thermal ALD of RuSi on Ru/Si-terminated CsCl-type RuSi(110) from RuCp2, then SiH4, then H2, doses: 10 Pa for 2 s then 100 Pa for 10 s then 100 Pa for 10 s, with 5 s purges
functional: a mean-field microkinetic model on r2SCAN+rVV10//rev-vdW-DF2 (worse than guessing on published processes)
remark: this model missed its lab check; growth from the precursor alone may be false; the model has no sink for the precursor's carbon, so any that stays limits growth; self-limited growth, off the film's composition, with solid SiC favoured
net Ru growth per cycle (300 °C): 0.33 atoms/nm²
net Si growth per cycle (300 °C): 0.49 atoms/nm²

bare Mo(110), reaction Ti(NMe2)4 → Ti(NMe2)3* + NMe2* (dissociative adsorption), 1.12 nm² cell
functional: r2SCAN+rVV10
remark: this method missed its lab check on barriers
activation barrier (from the adsorbed state): 0.49 eV
transition-state energy (relative to the separated reactants): -3.04 eV
reverse barrier: 0.10 eV
overall barrier (largest rise from any state to a later one): 0.49 eV

[-111] symmetric tilt GB Σ13(431) of fcc-Ag
functional: PBEsol
remark: the same calculation in r2SCAN missed its lab check
grain boundary energy: 0.638 J/m²

transition state of the gas-phase ligand exchange Ru(CH3)Cp(CO)2 + AlH3 → RuHCp(CO)2 + AlH2(CH3), via the spin-singlet route
functional: ωB97X-D3(BJ)
Al-C distance (forming bond): 2.07 Å
Al-C Mayer bond order (forming bond): 0.78

reaction Ru(PhEt)(chd)* + O* → Ru(chd)* + cyclo[C(CH2CH3)(O)CHCHCHCHCH]* on Ru(0001), PhEt: ethylbenzene, chd: 1,3-cyclohexadiene
functional: harmonic transition-state theory on optB88-vdW//rev-vdW-DF2
remark: the same calculation in rev-vdW-DF2 missed its lab check on barriers; the path may rise further; only an estimate, as no saddle converged
log10 of the forward rate constant in s⁻¹ (200 °C, per site at unit coverages): -6.9
log10 of the forward rate constant in s⁻¹ (300 °C, per site at unit coverages): -3.3
log10 of the forward rate constant in s⁻¹ (400 °C, per site at unit coverages): -0.7
log10 of the backward rate constant in s⁻¹ (300 °C, per site at unit coverages): -12.6

Al₂SiO₅-covered GaN(0001), Al atom (bonded to 4 O at 1.79 to 1.99 Å and 1 N at 1.99 Å; 1.0 Å into the amorphous Al2SiO5 from the interface at the N face (000-1) of GaN) in a stack
functional: HSE06
remark: one small model of the interface
intrinsic-atomic-orbital (IAO) charge of Al (ground state): 1.25 e

the reactant complex of the gas-phase protolysis MoCl4 + N2H4 → Mo(NH2NH)Cl3 + HCl, triplet
functional: r2SCAN-D4//ωB97X-D3(BJ)
remark: not checked against measurements
enthalpy at 298 K relative to the separated reactants: -116.2 kJ/mol

amorphous In-Ga-Zn oxide (In:Ga:Zn = 1:1:2), Ga atom (neighbours O at 1.83, 1.85 and 1.86 Å; H at 1.63 Å; nearest metal Ga at 3.02 Å; 1.63 Å from the defect) at an O vacancy holding two H (charge +1; as two H on metals; the missing O was bonded to 1 Ga and 2 Zn; nearest metals Ga at 1.9 Å, Zn at 2.0 Å, Zn at 2.2 Å, Zn at 3.2 Å and Ga at 3.3 Å)
functional: HSE06 on r2SCAN geometries
remark: a learned potential made the glass; the structure isn't a minimum in HSE06; this form is never the stable one in HSE06
net s spin on the atom (in its PAW sphere): 0.002 electrons
net p spin on the atom (in its PAW sphere): 0.006 electrons
net d spin on the atom (in its PAW sphere): 0.002 electrons

Hf on In's site near the interface of amorphous HfO2 on amorphous In2O3, 3.0 Å into the amorphous In2O3 from interface 1
functional: TASK
remark: one site in one model; one charge is only metastable; the glass itself may hold the carrier; the same calculation in HSE06 missed its lab check
transition level above valence band of amorphous In2O3 (+2/+1): -0.50 eV

wurtzite ZnO [P63mc], In on Zn's site next to a vacancy of Zn, charge +1, spin 1, about Cs symmetry
functional: r2SCAN on HSE06 geometries
net spin on all the In atoms: 0.00 electrons
net spin on all the O atoms: 1.83 electrons
net spin on all the Zn atoms: 0.17 electrons

polar orthorhombic (Pca21) ZrO2 with Y on 12.5% of the cation sites, Ti on 6.25% of the cation sites and compensating vacancies on 3.12% of the O sites, stress-free, one quasi-random Zr26Y4Ti2O62 cell
functional: HSE06 on r2SCAN+rVV10 geometries
remark: not checked against measurements; the polar phase is strongly distorted
calculated band gap (counting any defect levels): 4.57 eV

reaction Rh(acac)3(g) + 15/2 H2(g) → Rh(s) + 6 CO(g) + 9 CH4(g), acac: acetylacetonate
functional: r2SCAN+rVV10//rev-vdW-DF2
remark: this method missed its lab check, putting depositions too far uphill
electronic reaction energy: -0.22 eV
reaction free energy with each gas at 1 bar (200 °C): -5.35 eV
reaction free energy with each gas at 1 bar (300 °C): -6.48 eV
reaction free energy with each gas at 1 bar (400 °C): -7.57 eV

polar Pca2₁ orthorhombic Hf₀.₅Zr₀.₅O₂, (001) film, -3% biaxial strain, one Hf₁₆Zr₁₆O₆₄ SQS
functional: PBEsol
remark: not checked against measurements
mean static permittivity (at fixed strain): 22.0
static permittivity normal to the film (at fixed strain): 23.5
mean optical permittivity: 5.35
static permittivity along the long axis a (at fixed strain): 19.3
static permittivity along b (at fixed strain): 23.2
static permittivity along the polar axis c (at fixed strain): 23.5

gas-phase oxidative addition Rh(EtCp) + NH3 → RhH(EtCp)(NH2)
functional: ωB97X-D3(BJ)
activation entropy at 298 K and 1 bar (from separated reactants, singlet path): -162.4 J/(mol K)
zero-point contribution to the activation enthalpy (from separated reactants, singlet path): -2.0 kJ/mol

crystalline silicon (Fd-3m) with 7.7×10²⁰ cm⁻³ of aluminum impurities occupying 1.56% of the lattice sites, neutral dopants in a periodic supercell, undoped r2SCAN lattice parameters, without SOC
functional: LAK on r2SCAN geometries
remark: not checked against measurements
Fermi level below the valence band edge (undoped host with as many holes in jellium): 0.254 eV

Al–As bond scission in AlCl₂(H₂O)-AsH₂, a molecular model of AlAs, via acidic hydrolysis with H₃O⁺ in water, 3 additional explicit water molecules, 1 M etchant, hydrolysis
functional: PBE0-D3(BJ)/SMD//B3LYP-D4
remark: this method missed its lab check; in ωB97M-V/SMD it lies below a neighboring minimum, so is no barrier from that side; includes the metal's uptake of water; the metal may hold too few waters
Gibbs energy of the second transition state relative to the separated reactants (Al-As breaks, 25 °C): -47.2 kJ/mol

polar orthorhombic (Pca21) HfO2 with Ba on 3.12% of the cation sites and compensating vacancies on 1.56% of the O sites, (111) film at +3% biaxial strain, one quasi-random Hf31BaO63 cell, uniform polarization reversal with the polar and spacer layers swapping roles
functional: r2SCAN+rVV10
mean travel of the anions relative to the cations: 0.467 Å
effective charge of an anion over its travel: -1.92 e

the gas-phase reaction SiH3CH3 → SiHCH3 + H2
functional: transition-state theory on CCSD(T)//PBE0-D3(BJ) with Lindemann falloff
remark: the same calculation in ωB97M-V missed its lab check on main-group rates
log10 of the rate constant in s⁻¹ (300 °C, in 100 Pa of N2): -9.5

aqueous conversion of [Fe(C2O4)(H2O)4] (octahedral, quintet, ligand bound by 2 carboxyl O) to [Fe(C2O4)(H2O)3] (trigonal bipyramidal, quintet, ligand bound by 2 carboxyl O), balanced by liquid water; ligand, in any protonation state: oxalate
functional: PBE0-D3(BJ)/SMD//B3LYP-D4 with no outer waters
remark: not checked against measurements
standard Gibbs energy change at 25 °C: 8.3 kJ/mol

gallium arsenide, fluorine interstitial (Fᵢ), each chemical potential set to the energy per atom of the pure element
functional: r2SCAN with HSE06 band edges
remark: a lower state may be missing; not checked against measurements
formation energy with Fermi level in mid gap: -2.18 eV
most stable charge with Fermi level in mid gap: -1 e

a shorted capacitor of wurtzite AlN (0001) between VO2-ended SrVO3(001) electrodes, 8 cation planes thick, cubic perovskite SrVO3 strained to fit the film, abrupt single-domain model, at the interface that the polarization points away from
functional: r2SCAN+rVV10
remark: not checked against measurements; an electrode reconstructed
areal density of contacts from the film's N to the electrode's V: 12.0 per nm²
shortest length of contacts from the film's N to the electrode's V: 1.86 Å
mean length of contacts from the film's N to the electrode's V: 2.23 Å
areal density of contacts from the film's Al to the electrode's V: 13.3 per nm²
shortest length of contacts from the film's Al to the electrode's V: 2.71 Å
mean length of contacts from the film's Al to the electrode's V: 2.89 Å

breakdown of CF₃C(O)₂CHC(CF₃)O already adsorbed on iridium (111) into CHC(CF₃)O* and CF₃C(O)O*
functional: r2SCAN+rVV10//rev-vdW-DF2
remark: the same calculation in rev-vdW-DF2 missed its lab check
activation barrier from the adsorbed reactant: 0.18 eV

gas-phase dissociation AlMe3⁺ → AlMe2⁺ + CH3
functional: ωB97M-V//ωB97X-D3(BJ)
remark: not checked against measurements
dissociation energy at 0 K: 0.73 eV

S substituting for Si at the coincidence interface of tetragonal MoSi2(110) with bcc Ta(110), one solute atom per 1.06 nm², with Ta strained 1.4% and -3.1% to fit a 3:7 surface-cell match at 24.7° rotation
functional: r2SCAN
remark: not checked against measurements; an idealized interface, with no sites tried inside the Ta; the conductor would break within itself first
free-surface segregation energy from a substitutional site in bulk MoSi2 (negative if bound) (solute on the MoSi2 fracture surface): -2.73 eV

Si₄O₅N₂-on-silicon system with (001) substrate orientation, Si atom (bonded to 4 Si at 2.34 to 2.37 Å; 2.6 Å from the defect's centre; 7.5 Å into the Si from the interface) at interstitial H (charge -1; 7.9 Å into the Si from the interface) in a stack
functional: PBEsol ΔSCF on HSE06 geometries
remark: atoms' shifts narrowly missed their lab check; one small model of the interface; the frozen core made Si's shifts 12% too large in test molecules
core-level Si 2p binding-energy shift (relative to the mean line inside the Si without the defect): -0.48 eV
initial-state part of the Si 2p shift (relative to the mean line inside the Si without the defect): -0.44 eV
final-state (screening) part of the Si 2p shift (relative to the mean line inside the Si without the defect): -0.04 eV

aqueous half-reaction [Sn(HPO4)(OH)4(H2O)]²⁻ + 2 H⁺ + 2 e⁻ ⇌ [Sn(HPO4)(OH)2]²⁻ + 3 H2O, ligand, in any protonation state: phosphate
functional: DLPNO-CCSD(T)/CBS//B3LYP-D4 plus ωB97M-V/SMD solvation with no outer waters
remark: the same calculation in ωB97M-V/SMD missed its lab check; the method's mean absolute error on like measurements is 0.29 V
standard reduction potential vs SHE: 0.16 V

AlN(0001) with NH₂ on three of every four top Al atoms and NH₃ on the fourth, with adsorbed NF₃, molecular adsorption, coverage 1.00 nm⁻²
functional: r2SCAN+rVV10
remark: the slab has an unscreened polarization field
deformation energy of the surface: 0.00 eV
deformation energy of the adsorbate: 0.00 eV
interaction energy of the deformed adsorbate and surface: -0.20 eV
nonlocal dispersion term of the adsorption energy: -0.13 eV
zero-point energy change on adsorption: 0.01 eV
highest harmonic wavenumber of the adsorbate: 1036 cm-1

amorphous oxide with a metal composition of In:Ga:Zn = 4:1:1, Ga atom (bonded to 5 O; 3.87 Å from the defect) at an O vacancy holding one H (charge -1; as H on metal; the missing O was bonded to 3 In and 1 Ga; nearest metals In at 1.6 Å, In at 1.7 Å, In at 2.5 Å, In at 3.3 Å and In at 3.4 Å)
functional: LAK on r2SCAN geometries
remark: such values missed their lab check; a learned potential made the glass; it may ionize in a larger cell; metals trap two of the electrons, and in HSE06 such forms are almost never as stable as charge +1
quadrupole coupling C_Q of ⁷¹Ga: 14.5 MHz

N(CH₃)₃(ads) → CH₃N(CH₂)CH₃(ads) + H(ads) on the Cu(111) surface
functional: optB88-vdW//rev-vdW-DF2
remark: the same calculation in rev-vdW-DF2 missed its lab check
activation barrier from the adsorbed reactant: 1.19 eV
energy of the transition state relative to the gas-phase reactant: 0.27 eV

indium phosphide [F-43m, #216], Shockley partial with its Burgers vector at 90° to the dislocation line, Burgers vector 1/6⟨112⟩, line along ⟨110⟩, glide plane (111), core structure: glide set, with the double-period reconstruction, dipole array with cores 20 Å apart
functional: dielectric-dependent r2SCAN hybrid on r2SCAN geometries
remark: the same calculation in HSE06 missed its lab check
highest filled level above the bulk valence band (over both cores, with a bulk gap of 1.5 eV): 0.50 eV
lowest empty level above the bulk valence band (over both cores, with a bulk gap of 1.5 eV): 1.48 eV

the reaction Ta(N(CH3)2)* → Ta* + N(CH3)2* on Si-terminated TaSi2(10-12)
functional: harmonic transition-state theory on optB88-vdW//rev-vdW-DF2
remark: the same calculation in rev-vdW-DF2 missed its lab check on barriers; the surface itself rearranges
log10 of the forward rate constant in s⁻¹ (200 °C): -1.3
log10 of the forward rate constant in s⁻¹ (300 °C): 1.0
log10 of the forward rate constant in s⁻¹ (400 °C): 2.5
log10 of the backward rate constant in s⁻¹ (300 °C, per site at unit coverages): 9.0

O interstitial in an amorphous Ga-Zn mixed oxide (Ga:Zn = 2:1 by moles of metal), at a site where it rests at charge 0 as a peroxide ion, with O bonded to Ga at 1.89 Å, Zn at 2.10 Å, and O bonded to Ga at 1.95 Å, Zn at 2.16 Å, Zn at 2.22 Å, Fermi level at the conduction band minimum, against ½O2
functional: HSE06
remark: a learned potential made the glass; not checked against measurements, and a related check on crystals missed; one site in one model; includes a lasting rearrangement of the glass
formation energy (charge 0): 1.03 eV
formation energy (charge -2): -2.39 eV